First-principles data

Calculations on BiCN2F [Cmcm, #63] with GGA-PBEsol yield a crystal density of 7.058 g/cm³, an average nearest-neighbor distance ⟨d_NN⟩ of 1.683 Å, an a of 3.686 Å, a b of 9.302 Å, a c of 7.355 Å and an average distance from the Bi site to its 9 nearest neighbors of 2.574 Å. Calculations on Au3NiSn3 [R-3, #148] with r²SCAN yield a crystal density of 11.69 g/cm³, an average nearest-neighbor distance ⟨d_NN⟩ of 2.700 Å, an a of 7.615 Å, a c of 17.07 Å and an average distance from the Ni site to its 9 nearest neighbors of 2.777 Å. Calculations on Co9CuSn2 [P-3m1, #164] with GGA-PBEsol yield a crystal density of 9.607 g/cm³, an average nearest-neighbor distance ⟨d_NN⟩ of 2.409 Å, an a of 4.060 Å, a c of 10.07 Å and an average distance from the Cu site to its 14 nearest neighbors of 2.600 Å. Calculations on cubic potassium cadmium trifluoride [Pm-3m, #221] with HSE yield a crystal density of 3.988 g/cm³, an average nearest-neighbor distance ⟨d_NN⟩ of 2.397 Å, an a of 4.428 Å and an average distance from the K site to its 12 nearest neighbors of 3.131 Å. Calculations on HfVZr3S10 [P3m1, #156] with r2SCAN+D3(BJ) yield a crystal density of 4.230 g/cm³, an average nearest-neighbor distance ⟨d_NN⟩ of 2.521 Å, an a of 3.601 Å, a c of 28.79 Å and an average distance from the Zr site to its 6 nearest neighbors of 2.548 Å. With r2SCAN+D3(BJ), we obtain for beta-oxygen [R-3m, #166] a crystal density of 1.457 g/cm³. In the lab, it shows a density of 1.495 g/cm³ (β, crystallographic). Calculations on N2Te3O2 [C2/c] with rev-vdW-DF2 yield a crystal density of 5.968 g/cm³, an average nearest-neighbor distance ⟨d_NN⟩ of 1.986 Å, an a of 19.39 Å, a b of 3.841 Å, a c of 6.646 Å and an angle between the a and c axes of the conventional cell of 95.41 degrees. Calculations on InHBrI [P3m1, #156] with r2SCAN+D3(BJ) yield a crystal density of 5.771 g/cm³, an average nearest-neighbor distance ⟨d_NN⟩ of 2.589 Å, an a of 3.766 Å, a c of 30.23 Å and an average distance from the In site to its 3 nearest neighbors of 2.175 Å. Calculations on MnFe5Tl4 [P4/mmm, #123] with GGA-PBEsol yield a crystal density of 12.28 g/cm³, an average nearest-neighbor distance ⟨d_NN⟩ of 2.650 Å, an a of 3.113 Å, a c of 16.07 Å and an average distance from the Tl site to its 8 nearest neighbors of 2.799 Å. Calculations on MnGa2Al6 [P-62m, #189] with r²SCAN yield a crystal density of 4.275 g/cm³, an average nearest-neighbor distance ⟨d_NN⟩ of 2.530 Å, an a of 7.119 Å, a c of 3.153 Å and an average distance from the Mn site to its 9 nearest neighbors of 2.480 Å. Calculations on Hf2FePdP2 [P-4m2] with r²SCAN yield a crystal density of 9.811 g/cm³, an average nearest-neighbor distance ⟨d_NN⟩ of 2.458 Å, an a of 4.026 Å, a c of 6.069 Å and an average distance from the Fe site to its 8 nearest neighbors of 2.437 Å. Calculations on TiRhP [Pnma] with r²SCAN yield a crystal density of 7.359 g/cm³, an average nearest-neighbor distance ⟨d_NN⟩ of 2.412 Å, an a of 6.233 Å, a b of 3.675 Å, a c of 7.162 Å and an average distance from the Ti site to its 15 nearest neighbors of 2.877 Å. With r²SCAN, we obtain for NbW8 [I4/mmm, #139] a crystal density of 17.85 g/cm³, an average nearest-neighbor distance ⟨d_NN⟩ of 2.739 Å, an a of 9.557 Å, a c of 3.186 Å and an average distance from the Nb site to its 8 nearest neighbors of 2.779 Å. Calculations on Rh2Ni4In7Sn [Pm, #6] with r²SCAN yield a crystal density of 8.543 g/cm³, an average nearest-neighbor distance ⟨d_NN⟩ of 2.581 Å, an a of 7.398 Å, a b of 4.261 Å, a c of 8.758 Å and an angle between the a and c axes of the conventional cell of 106.3 degrees. With r²SCAN, we obtain for TiNb15 [Pm-3m, #221] (+2.4% biaxial strain in the (110) plane) a crystal density of 8.264 g/cm³, an average nearest-neighbor distance ⟨d_NN⟩ of 2.798 Å, a smallest first-neighbour distance of titanium of 2.844 Å, a d_max from Ti to its first coordination shell of 2.912 Å and a strain perpendicular to the (110) plane of -3.839 %. Calculations on In4Ge3 [R-3m] with r²SCAN yield a crystal density of 6.562 g/cm³, an average nearest-neighbor distance ⟨d_NN⟩ of 2.785 Å, an a of 4.045 Å, a c of 36.29 Å and an average distance from the Ge site to its 6 nearest neighbors of 2.786 Å. With GGA-PBEsol, we obtain for Au4Si [P4/nmm] a crystal density of 15.70 g/cm³, an average nearest-neighbor distance ⟨d_NN⟩ of 2.613 Å, an a of 4.185 Å, a c of 9.857 Å and an Au-site bond distance averaged over the first neighbor shell of 2.772 Å. With HSE, we obtain for Ca2Lu3ScO8 [Cm, #8] a crystal density of 7.077 g/cm³, an average nearest-neighbor distance ⟨d_NN⟩ of 2.177 Å, an a of 10.65 Å, a b of 3.211 Å, a c of 10.68 Å and an angle between the a and c axes of the conventional cell of 90.56 degrees. With r²SCAN, we obtain for Hf3Pd2Sn3 [P-62m, #189] a crystal density of 11.32 g/cm³, an average nearest-neighbor distance ⟨d_NN⟩ of 2.858 Å, an a of 7.643 Å, a c of 3.202 Å and an average distance from the Sn site to its 12 nearest neighbors of 3.129 Å. Calculations on Ca8Hg6AlCd [Cmmm, #65] with r²SCAN yield a crystal density of 6.483 g/cm³, an average nearest-neighbor distance ⟨d_NN⟩ of 3.229 Å, an a of 7.546 Å, a b of 14.99 Å, a c of 7.535 Å and an average distance from the Hg site to its 8 nearest neighbors of 3.255 Å. Calculations on Mn2Ag3Al [P4mm, #99] with GGA-PBEsol yield a crystal density of 8.358 g/cm³, an average nearest-neighbor distance ⟨d_NN⟩ of 2.702 Å, an a of 2.834 Å, a c of 11.39 Å and an average distance from the Ag site to its 10 nearest neighbors of 2.813 Å. With GGA-PBEsol, we obtain for Pt2AgCu2In [P3m1] a crystal density of 13.59 g/cm³, an average nearest-neighbor distance ⟨d_NN⟩ of 2.638 Å, an a of 4.371 Å, a c of 5.466 Å and a Pt-site bond distance averaged over the first neighbor shell of 2.810 Å. Calculations on Ta2NbAl5 [I4/mmm] with r²SCAN yield a crystal density of 7.563 g/cm³, an average nearest-neighbor distance ⟨d_NN⟩ of 2.783 Å, an a of 3.936 Å, a c of 16.71 Å and an average distance from the Ta site to its 12 nearest neighbors of 2.840 Å. Calculations on Co7Al [Fm-3m, #225] (+1.5% biaxial strain in the (001) plane) with GGA-PBEsol yield a crystal density of 8.527 g/cm³, an average nearest-neighbor distance ⟨d_NN⟩ of 2.460 Å, a smallest first-neighbour distance of aluminum of 2.460 Å, a d_max from Al to its first coordination shell of 2.502 Å and a strain perpendicular to the (001) plane of -1.980 %.